First-principles data

compound & space group & system & functional & remark & result & lab value \\
\hline
WMo3S5Se3 & Pm & Fe substitutional on Mo (next to 5 S and 1 Se), 1 in 6 & r²SCAN+D3(BJ) & - & net spin moment of the cell 2.002 μB; largest spin moment on one atom 2.381 μB & - \\
Pb3Se2Te & C2/m & (010)-oriented surface, 13.4 Å film & r2SCAN meta-GGA & - & ionization energy 4.9 eV & - \\
In2AlP2Sb & Imm2 & - & GGA-PBEsol & - & hole mass (harmonic mean over directions) 0.102 m_e & - \\
Ta3Se5S & - & isolated sheet & GGA-PBEsol & doubtful: the cell and its end members may not have kept one structure & energy of mixing from TaS2 and TaSe2 as such sheets -2.389 meV/atom & - \\
Ti5ZrN6 & P-3m1 & B substitutional on N (site 3 of 3), 16.7% B & r2SCAN meta-GGA & - & density of states within about 0.4 eV of the Fermi level 0.409 states/eV per atom & - \\
KVSe2 & C2/c & (001)-oriented surface, 5.2 Å film & SevenNet-l3i5 (machine-learned potential) & - & surface energy 0.4 J/m² & - \\
GaAlAs2 & P3m1 & (11-20)-oriented surface, 8.0 Å film & HSE06@PBE & - & electron affinity 3.6 eV & - \\
LaPd2Sb2 & P4/nmm & (100)-oriented surface, 4.6 Å film & r²SCAN+rVV10 & - & density of states within about 0.2 eV of the Fermi level 0.517 states/eV per atom & - \\
ZrTiPt2Si4 & Pm & neutral missing Zr atom, 32-atom cell, from the pure elements & r2SCAN meta-GGA & doubtful: it includes the strain energy of another functional's geometry & formation energy 2.6 eV & - \\
TaP & P-6m2 & (11-20) surface, 9.9 Å film & GGA-PBEsol & - & density of states within about 0.2 eV of the Fermi level 0.474 states/eV per atom & - \\
Hf4CN3 & C2/m & Zr substituting for Hf (next to 1 C and 5 N), 6.25% Zr & vdW-DF-C09 & - & density of states within about 0.4 eV of the Fermi level 0.263 states/eV per atom & - \\
CsCdBr3 & P63/mmc & (10-10) surface, 13.2 Å film & PBE0@PBE & - & ionization energy 7.0 eV & - \\
purple gold (AuAl2) & - & Cu substitutional on Au, 1 in 16 & r2SCAN meta-GGA & doubtful & density of states within about 0.4 eV of the Fermi level 0.322 states/eV per atom & - \\
NiFe & R-3m & - & WC & - & density of states within about 0.2 eV of the Fermi level 0.922 states/eV per atom; mean Fermi velocity 3.488 10⁵ m/s; spin polarisation near the Fermi level -42.75 %; largest spin moment on one atom 2.420 μB & Fe0.5Ni0.5 (alloy, Fm-3m): ordered moment = 2.6 μB (for Fe, neutron diffraction and magnetometry) \\
BiSbSeTe2 & C2/m & - & PBE+D3(BJ) & - & volume 31 Å³ per atom & - \\
IrCo2Ni & P21/m & - & PET-OMat-S (machine-learned potential) & - & volume 12 Å³ per atom & - \\
Li2PdO2 & Immm & - & HSE06@PBE & - & calculated smallest direct gap 3.691 eV & - \\
Ga2AlSb3 & P3m1 & (11-20)-oriented surface, 6.6 Å film & GGA-PBE & - & electron affinity 4.6 eV & - \\
Ag2GeS3 & Cmc21 & (100)-oriented surface, 5.8 Å film & r2SCAN meta-GGA & - & electron affinity 4.0 eV & - \\
MnP-type NiSi & - & (001)-oriented surface, 11.3 Å film & GGA-PBE & - & density of states within about 0.2 eV of the Fermi level 0.405 states/eV per atom & - \\
Li4BaN2 & I41/amd & (110)-oriented surface, 6.8 Å film & GGA-PBE & - & work function 2.7 eV & - \\
Cd2SSe & Pm & Bi substitutional on Se (site 2 of 4), 1 in 8 & r2SCAN meta-GGA & doubtful & net spin moment of the cell 0.333 μB; largest spin moment on one atom 0.076 μB & - \\
Sn2PbSi3Ge6 & Cm & - & GGA-PBEsol & - & formation energy 0.1 eV per atom & - \\
rock-salt NaF & Fm-3m & (001)-oriented surface, 7.0 Å film & PW91 & - & surface energy 0.3 J/m² & - \\